mBEEF predicts that rhombohedral Ba$_3$GeS$_2$O$_3$ (No. 160) (remark: doubtful: the cell and its end members may not have kept one structure) has a ΔH$_{mix}$ relative to Ba$_3$GeO$_5$ (P$\bar{4}$3m) and Ba$_3$GeS$_5$ (P$\bar{4}$3m) of 23.94 meV/atom.

r2SCAN+D3(BJ) gives orthorhombic Ba$_3$GeS$_3$O$_2$ (No. 35) (remark: doubtful: it includes the strain energy of another functional's geometry) a ΔH$_{mix}$ relative to Ba$_3$GeO$_5$ (P$\bar{4}$3m) and Ba$_3$GeS$_5$ (P$\bar{4}$3m) of 3.937 meV/atom.